DFT results

When a neutral vacant N site (VN) in LiCa₂NSe [P4/mmm, tetragonal] (supercell size: 40 atoms, reference: pure elements) is calculated with PBEsol, the E_f is 3.08 eV.
We ran PBEsol on a neutral Sb interstitial in LiMnSb [P4/nmm] (24-atom cell, from the pure elements) (remark: doubtful) and found that its E_f is 0.43 eV.
When a neutral vacant Fe site (VFe) (site 1 of 3) in Fe₅NiB₆ [Amm2, orthorhombic] (supercell size: 36 atoms, reference: pure elements) is calculated with r2SCAN (remark: doubtful: it includes the strain energy of another functional's geometry), the E_f is 1.35 eV.
We ran PBEsol on a neutral Cu vacancy in ScCu2Al3 [P6/mmm] (36-atom cell, from the pure elements) and found that its E_f is 0.77 eV.
When neutral Nb on the W site (NbW) in Ta₃NbW₂Ru₂ [Pmm2, orthorhombic] (supercell size: 32 atoms, reference: pure elements) is calculated with r²SCAN+SOC (remark: doubtful: it includes the strain energy of another functional's geometry), the E_f is 0.12 eV.
We ran HSE06 on neutral B in an interstitial position (Bᵢ) in EuRu₂P₂ [I4/mmm, tetragonal] (supercell size: 25 atoms, reference: pure elements) (remark: doubtful: it includes the strain energy of another functional's geometry) and found that its E_f is 2.73 eV.
We ran r2SCAN on neutral Sb on the Ni site (SbNi) (site 4 of 4) in Ni₉Si₂Sb [P4/mmm, tetragonal] (supercell size: 48 atoms, reference: pure elements) and found that its E_f is 3.13 eV.
We ran r2SCAN on a neutral vacant Au site (VAu) (next to 8 Au and 4 Cu) in Au₄Cu [I4/mmm, tetragonal] (Au-rich case, periodic cell with 25 atoms) and found that its E_f is 0.85 eV.
When a neutral Al-on-Cu antisite in TiCuAl [P-6m2] (36-atom cell, from the pure elements) is calculated with SOGGA11 (remark: doubtful: it includes the strain energy of another functional's geometry), the E_f is -0.27 eV.
When a neutral Ga interstitial in Sc2GaAl2N5 [Imm2] (50-atom cell, from the pure elements) is calculated with PET-OMat-S (machine-learned potential), the E_f is 5.35 eV.
When a neutral vacant P site (VP) (site 2 of 2) in Ga₃Al₂P₂As₃ [Cm, monoclinic] (supercell size: 30 atoms, reference: pure elements) is calculated with LDA (remark: doubtful: it includes the strain energy of another functional's geometry), the E_f is 3.62 eV.
We ran SevenNet-l3i5 (machine-learned potential) on a neutral Sn vacancy (site 2 of 3) in Sr2InRh3Sn4 [P-4m2] (30-atom cell, from the pure elements) and found that its E_f is 2.38 eV.
When a neutral vacant In site (VIn) (site 1 of 3) in In₃Ga₂Al₂As₇ [P1, triclinic] (supercell size: 28 atoms, reference: pure elements) is calculated with r2SCAN (remark: doubtful), the E_f is 3.80 eV.
When a neutral native Ni interstitial (Niᵢ) in α-K₃NiO₂ (supercell size: 24 atoms, reference: pure elements) is calculated with r²SCAN+rVV10 (remark: doubtful: it includes the strain energy of another functional's geometry), the E_f is 1.76 eV.
When a neutral N vacancy in Hf6NS [P-31c] (32-atom cell, from the pure elements) is calculated with HSE06 (remark: doubtful: it includes the strain energy of another functional's geometry), the E_f is 3.70 eV.
We ran HSE06 on a neutral Au vacancy in AuCu5 [Cmmm] (36-atom cell, Au-rich) (remark: doubtful: it includes the strain energy of another functional's geometry) and found that its E_f is 1.26 eV.